crystal; space group; method; calculated density [g/cm^3]; mean NN distance [angstrom]; a [angstrom]; cell parameter along the b axis [angstrom]; c-axis lattice parameter [angstrom]; β (conventional cell) [°]
Pb₆Se₂SBr₆; C2/m; r2SCAN+rVV10; 6.577; 3.031; 7.518; 13.02; 10.18; 104.3